Simulation summary

According to RPBE//r²SCAN+rVV10, the etch step (*O)Si(OH)3 + H2O(g) → *OH + Si(OH)4(g) (H2O breaking the last Si-O back bond, with a neighbouring group of the surface as the proton's relay; once the site has reacted with 2 H2O) on α-quartz SiO2(10-10) with 7.6 vicinal silanols per nm² (1.31 nm² cell) (remark: r2SCAN+rVV10 missed its lab check on barriers) has an activation barrier relative to the adsorbed reactants of 2.03 eV, an energy of the transition state with respect to the infinitely separated reactants of 1.67 eV and a backward activation energy Ea,b (adsorbed products as reference) of 1.83 eV.